zinc-blende SiGe (F4̄3m), B dopant on a Ge site next to a missing Si atom (B_Ge–v_Si), ordered alloy, total magnetic moment 0 μB for q = +1 and 1 μB for q = 0 by r2SCAN (remark: one charge would lose its carrier to a band; depends on the cell's size; such values missed their lab check) → Franck–Condon energy EFC in final charge state +1, from the ground-state geometry of initial charge state 0 0.07 eV, SHR in charge state +1, from the geometry of charge state 0 6.9, effective phonon frequency ħΩ for charge state +1 in the +1/0 configuration coordinate diagram 10 meV, effective phonon frequency ħΩ for charge state 0 in the +1/0 configuration coordinate diagram 10 meV
the gas-phase protolysis WHCp2I + HI → WCp2I2 + H2 by transition-state theory with Eckart tunneling on ωB97M-V//ωB97X-D3(BJ) (remark: this method missed its lab check on rates) → base-10 logarithm of the high-pressure-limit probability of reaction per collision at 100 °C -19.8, base-10 logarithm of the high-pressure-limit probability of reaction per collision at 200 °C -16.3, base-10 logarithm of the high-pressure-limit probability of reaction per collision at 300 °C -14.0, base-10 logarithm of the high-pressure-limit probability of reaction per collision at 400 °C -12.4
a-In–Ga–Zn–O with cation ratio In:Ga:Zn = 1:2:1, O atom (bonded to 1 In, 2 Ga and 1 Zn at 1.86 to 2.23 Å), defect-free quenched configuration #5 by r2SCAN with semicore states (remark: such values missed their lab check; a learned potential made the glass) → NQCC C_Q for ¹⁷O 4.43 MHz
h-BN (P63/mmc), Al on B's site next to B on N's site, at the measured lattice, charge -1, spin 1/2, about Cs symmetry, nucleus: B with 3 N at 1.53 to 1.59 Å and 1 B at 1.82 Å, 1.82 Å from the atom with the most spin by r2SCAN on HSE06 geometries → ¹¹B nuclear quadrupole coupling eQV_zz/h 0.70 MHz, ∫(ρ↑ − ρ↓) dV over the atom's Voronoi cell 0.002 electrons